Simulation summary

When Fe5Ni (R-3m) (-1.6% biaxial strain in the (11-20) plane) is calculated with GGA-PBE, the DOS near E_F (about ±0.2 eV) is 0.978 states/eV per atom, the spin polarization ratio near the Fermi energy is -49.62 %, the largest local spin magnetic moment μ_spin is 2.803 μ_B, the ΔE vs. the undeformed cell is 2.693 meV/atom and the average in-plane stress (tensile positive) is -1.890 GPa.